We ran r²SCAN+rVV10 on Te-As-Ge-Se glass (27 at.% As, 22 at.% Ge and 15 at.% Se, balance Te) (remark: a learned potential made the glass) and found that its density is 5.031 g/cm³, its Young's modulus is 22.2 GPa, its mean coordination is 2.72, its mean bond length is 2.553 Å and its formation energy is 0.0227 eV/atom.